Calculations on a vacancy of C next to interstitial H in 4H-SiC (P63mc) (on the quasi-cubic site of C, net spin 1 μB at charge 0 and 0 μB at charge -1) with HSE (remark: such energies were too low in their lab check) yield a vertical photoluminescence energy for electron capture at charge 0 of 0.12 eV, an optical ionization energy (vertical) for electron detrapping from charge -1 of 0.99 eV, a vertical emission energy for radiative hole capture at charge state -1 of 2.15 eV and a vertical photoionization energy for hole emission from charge state 0 of 3.02 eV.
Calculations on the point defect N_i in monoclinic ZrO2 (P21/c) (spin-polarized, total moment 0 μB at charge state -1 and 1 μB at charge state -2) with HISS (remark: a lower electronic state was found; one charge is never the lowest (negative U); the host also self-traps holes; such values missed their lab check) yield a vertical emission energy for radiative hole capture at charge state -2 of 1.59 eV.
With DD-r²SCAN, we obtain for Pt on Al's site in alpha-Al2O3 (R-3c) (net spin 1 μB at charge +2 and 0 μB at charge +1) (remark: such values missed their lab check) a vertical photoluminescence energy for electron capture at charge +2 of 7.97 eV and a vertical photoionization energy for hole emission from charge state +2 of 2.18 eV.
Calculations on the N_O-N_O associate in monoclinic HfO2 (P21/c) (at O sites with 3 Hf neighbors (average 2.08 Å) and 3 Hf neighbors (average 2.08 Å), spin moment 0 μB in the 0 charge state and 1 μB in the -1 charge state, with the -1 charge state in a metastable structure) with HSE (remark: it has rearranged away from the named sites; one charge is never the lowest (negative U); the host also self-traps holes; such energies were too low in their lab check) yield a vertical emission energy for radiative hole capture at charge state -1 of 3.69 eV.
With HISS, we obtain for the H_i-Al_Zr associate in HfZrO4 (Pc) (spin-polarized, total moment 1 μB at charge state +1 and 0 μB at charge state 0) (remark: the same atoms are lower as another defect; such values missed their lab check) a vertical photoluminescence energy for electron capture at charge +1 of 3.90 eV.
With DD-r²SCAN, we obtain for the Li_Ga-Al_Ga associate in hexagonal GaN (spin-polarized, total moment 2 μB at charge state 0 and 1 μB at charge state -1) (remark: such values missed their lab check) a vertical photoluminescence energy for electron capture at charge 0 of 2.07 eV and a vertical photoionization energy for hole emission from charge state 0 of 1.62 eV.
Calculations on the point defect Ta_Al in 2H-AlN (spin-polarized, total moment 1 μB at charge state +1 and 2 μB at charge state 0) with HISS (remark: such values missed their lab check) yield a vertical photoluminescence energy for electron capture at charge +1 of 1.28 eV, an optical ionization energy (vertical) for electron detrapping from charge 0 of 2.95 eV, a vertical emission energy for radiative hole capture at charge state 0 of 3.67 eV and a vertical photoionization energy for hole emission from charge state +1 of 5.34 eV.